{"compound": "TaV5", "space_group": "P-3m1", "method": "DFT-HSE06", "calculated VBM–CBM gap [eV]": 0.00}
{"compound": "tetragonal CdZn2Sc3", "space_group": "P4/mmm, No. 123", "method": "DFT-PBEsol", "calculated VBM–CBM gap [eV]": 0.00}
{"compound": "orthorhombic TiNb3CN2", "space_group": "Imm2, No. 44", "method": "DFT (LDA)", "calculated VBM–CBM gap [eV]": 0.00}
{"compound": "LaScSe2O2", "space_group": "Aea2", "method": "DFT-HSE06", "calculated VBM–CBM gap [eV]": 1.16}
{"compound": "cubic BaF2", "system": "initial structure: fluorite", "experimental value": "band gap = 11.0 eV (cubic fluorite)", "method": "N12-SX", "calculated VBM–CBM gap [eV]": 8.87}
{"compound": "monoclinic AlInSTe", "space_group": "Pm, No. 6", "system": "(001) biaxial strain, ε∥ = +1%, ε⊥ = 0", "method": "r2SCAN0", "calculated VBM–CBM gap [eV]": 2.07}
{"compound": "trigonal Al3BN2P2", "space_group": "P3m1, No. 156", "method": "r2SCAN+D3(BJ)", "calculated VBM–CBM gap [eV]": 0.00}
{"compound": "tetragonal ZrLi4S4", "space_group": "I-42m, No. 121", "method": "SCAN+rVV10", "calculated VBM–CBM gap [eV]": 3.22}
{"compound": "orthorhombic ScY3As3S", "space_group": "Amm2, No. 38", "method": "DFT-HSE06", "calculated VBM–CBM gap [eV]": 0.00}
{"compound": "rhombohedral GaZnIrSr", "space_group": "R3m, No. 160", "method": "DFT-HSE06", "calculated VBM–CBM gap [eV]": 0.00}
{"compound": "triclinic GaBrCl2", "space_group": "P1, No. 1", "system": "at the lattice parameters of InBrCl2", "method": "HSE06+D3", "calculated VBM–CBM gap [eV]": 3.85}
{"compound": "rhombohedral CdTe", "space_group": "R3m, No. 160", "experimental value": "CdTe (zinc blende, F-43m): band gap = 1.47 eV (298 K)", "method": "r2SCAN+rVV10", "calculated VBM–CBM gap [eV]": 1.14}